With r²SCAN, we obtain for Ti solute at the Σ7(321)[1̄11] STGB of fcc Ir (substitutional at an Ir site 2.5 Å from the GB plane, one solute per 0.83 nm²) (remark: this method missed its lab check) a solute segregation energy, referenced to a substitutional site in bulk Ir (negative values favour segregation) of 0.27 eV.